1. bare Ru(0001) surface versus a methylated amorphous SiO₂ surface used to model SiOCH, with 2.8 Si-CH₃ and 1.4 OH per nm², initial uptake of bis(ethylcyclopentadienyl)ruthenium after the inhibitor trimethoxy(propyl)silane (100 Pa; a layer with a one-molecule gap in each cell wherever it stays), precursor pressure of 10 Pa: transition-state theory on r2SCAN+rVV10 (no better than guessing on published processes) (remark: this method missed its lab check on sticking probabilities; first steps on ideal surfaces, not a film's selectivity; one patch of a glass that a learned potential made; the slab may have a lower form; this approach missed its lab check on selectivity; uptake on SiOCH may be too high) log10 of the uptake rate on Ru(0001) over that on SiOCH (250 °C) 18.6, log10 of the uptake rate on Ru(0001) over that on SiOCH (350 °C) 15.6